DFT results

| formula | symmetry | functional | remark | total magnetic moment per atom [μB per atom] |
|---|---|---|---|---|
| Br1 Cl1 Co1 | I212121, no. 24 | r2SCAN+U+rVV10 | - | 0.00 |
| RbScS2 | R-3m | HSE06 | - | 0.00 |
| O4 Te3 U4 | I4/mmm, no. 139 | r2SCAN | - | 0.01 |
| H6 Na1 Os1 Y1 | F-43m, no. 216 | r2SCAN | - | 0.00 |
| La2 Sn3 Sr1 Zn3 | P63/mcm, no. 193 | r2SCAN | - | 0.08 |
| Al1 Pt1 Si1 | Pnma, no. 62 | r2SCAN | - | 0.00 |
| Cr1 F6 Lu1 | Fm-3m, no. 225 | r2SCAN+U | - | 0.00 |
| Bi3 Rh1 | Im-3, no. 204 | PBE | - | 0.00 |
| Ag1 Br2 | C2/m, no. 12 | HSEsol | - | 0.00 |
| Pd2PtAg | P4/mmm | r2SCAN | - | 0.00 |
| H7 K1 Rh1 Tl1 | Cm, no. 8 | r2SCAN | - | 0.00 |
| MnRh | Pnma | r2SCAN | - | 0.00 |
| Mn3Fe4Co | P4/nmm | r2SCAN | the magnetic order is undecided | 0.00 |
| rock-salt silver iodide | - | r2SCAN+D4 | - | 0.00 |
| Os1 P8 Ru1 | P21, no. 4 | r2SCAN | - | 0.00 |
| Cl1 F2 Sb1 | Ama2, no. 40 | r2SCAN+rVV10 | - | 0.00 |